- tetragonal AgCuHgSe$_{4}$Sn [I-4], elements: metals: r2SCAN+rVV10 lowest formation energy of an A$_{B}$ + B$_{A}$ antisite defect pair 0.17 eV
- rhombohedral Al$_{3}$Cu$_{4}$ [R-3]: r2SCAN lowest formation energy of an A$_{B}$ + B$_{A}$ antisite defect pair 0.14 eV
- trigonal Ca$_{2}$P$_{2}$Sr [P-3m1]: HSE06 lowest formation energy of an A$_{B}$ + B$_{A}$ antisite defect pair 0.58 eV
- orthorhombic Ca$_{2}$Rh$_{3}$ [Cmce]: r2SCAN (remark: another defect is cheaper) lowest formation energy of an A$_{B}$ + B$_{A}$ antisite defect pair 2.31 eV
- rhombohedral LuTe$_{2}$Tl [R-3m]: r2SCAN+rVV10 lowest formation energy of an A$_{B}$ + B$_{A}$ antisite defect pair 2.32 eV
- orthorhombic Cd$_{2}$SeTe$_{2}$Zn [Cmc2$_{1}$]: r2SCAN lowest formation energy of an A$_{B}$ + B$_{A}$ antisite defect pair 0.11 eV
- Hg2Ge2Sb3P [C2]: r2SCAN+rVV10 lowest formation energy of an A$_{B}$ + B$_{A}$ antisite defect pair 0.53 eV
- tetragonal FeNi [I4$_{1}$/amd], elements: metals: r2SCAN lowest formation energy of an A$_{B}$ + B$_{A}$ antisite defect pair -0.11 eV